Within HSE06, Na2Te in Fm-3m is found to have a lattice constant a of 7.279 Å. As measured, Na2Te (Fm-3m) has a = 7.329 Å (antifluorite).
Within optB86b-vdW, cubic NiO is found to have a lattice constant a of 4.158 Å. In experiments on it, a = 4.17 Å (cubic, 273 K).